Within LDA (VWN), a (10-10) slab of NbTa2 (space group #164) (film 16.1 angstroms in thickness) is found to have a theoretical band gap of 0.00 eV.